Simulation summary

ScNbSi2 (#38), using the ScNbGe2 cell parameters
functional: PBE
mean density of states in a window of roughly ±0.2 eV centred on EF: 0.620 states/eV per atom
Fermi velocity averaged over the Fermi surface: 3.553 10⁵ m/s

half-Heusler MgCuBi (F-43m), +0.75% biaxial strain in the (110) plane
functional: revPBE
mean density of states in a window of roughly ±0.2 eV centred on EF: 0.195 states/eV per atom
Fermi velocity averaged over the Fermi surface: 7.607 10⁵ m/s

SbBN2 (#160)
functional: r2SCAN+rVV10
mean density of states in a window of roughly ±0.2 eV centred on EF: 0.210 states/eV per atom
Fermi velocity averaged over the Fermi surface: 5.255 10⁵ m/s

LiPd2Pb (#225)
functional: AM05
mean density of states in a window of roughly ±0.2 eV centred on EF: 0.420 states/eV per atom
Fermi velocity averaged over the Fermi surface: 8.032 10⁵ m/s
c11: 103.7 GPa
c12: 108.1 GPa
c44: 47.21 GPa